Computed values

* VNi6Ge6 (P6/mmm): PET-OMat-S (machine-learned potential) bulk modulus 145 GPa
* AuCl (I41/amd): DFT (r2SCAN) calculated widest gap near the Fermi level 2.152 eV, calculated gap between filled and empty levels 2.152 eV